Simulation summary

At the rev-vdW-DF2 level, the reaction Ru(cyclo[C(CHCH3)CHCHCHCH])(EtCp)* → Ru(EtCp)* + cyclo[C(CHCH3)CHCHCHCH]* on Ru(10-11) (remark: this method missed its lab check; close to its periodic image, so may depend on the cell's size; no saddle, and the path may rise further) shows an energy of the proposed path's top above the adsorbed reactant of 1.27 eV. At the optB88-vdW//rev-vdW-DF2 level, the Mo(PF2)(PF3)* fragmentation step giving Mo(PF2)* + PF3* on an Mo(110) slab (remark: the same calculation in rev-vdW-DF2 missed its lab check; no saddle was found on the path) shows an energy of the proposed path's top above the adsorbed reactant of 0.44 eV. At the rev-vdW-DF2 level, the reaction Al(CH3CH(CH2)CH3)Cl2* → AlCl2* + CH3CH(CH2)CH3* on Al/Co-terminated CoAl(110) (remark: this method missed its lab check; no saddle, as the path falls straight to the products) shows an energy of the proposed path's top above the adsorbed reactant of 0.12 eV and an energy of the proposed path's top relative to the gas-phase reactant of -1.89 eV.